Simulation summary

Task: estimate the PBEsol on HSE06 geometries result for Ti on Ga's site next to Zn on Ga's site in beta-Ga2O3 [C2/m] (charge +1, spin 1/2, on the Ga site with 4 O at a mean 1.84 Å and the Ga site with 6 O at a mean 2.00 Å, about C1 symmetry, nucleus: Ga with 4 O at 1.83 to 1.87 Å, 3.29 Å from the atom with the most spin) (remark: the isotropic part lacks core polarization).
Answer: isotropic hf interaction constant a of ⁶⁹Ga -28.5 MHz and dipolar hyperfine coupling T(⁶⁹Ga) (A∥ = A_iso + 2T) 0.78 MHz

Task: estimate the PBEsol on HSE06 geometries result for substitutional S on the N site adjacent to substitutional Li on the Ga site (S_N–Li_Ga) in GaN (gallium nitride) (charge 0, spin 1/2, about Cs symmetry, nucleus: Ga with 4 N at 1.92 to 1.97 Å, 1.97 Å from the atom with the most spin) (remark: the isotropic part lacks core polarization).
Answer: isotropic hf interaction constant a of ⁶⁹Ga -66.8 MHz and dipolar hyperfine coupling T(⁶⁹Ga) (A∥ = A_iso + 2T) 2.31 MHz

Task: estimate the r2SCAN on HSE06 geometries result for a Ga-site vacancy adjacent to substitutional S on the As site (V_Ga–S_As) in GaAs (gallium arsenide) (charge 0, spin 1, about Cs symmetry, nucleus: Ga with 4 As at 2.44 to 2.47 Å, 2.44 Å from the atom with the most spin, mean of 2 alike) (remark: the ground state is unsure; the isotropic part lacks core polarization; in a test radical the isotropic part was over 25% off the all-electron value).
Answer: isotropic hf interaction constant a of ⁶⁹Ga -19.6 MHz and dipolar hyperfine coupling T(⁶⁹Ga) (A∥ = A_iso + 2T) 1.74 MHz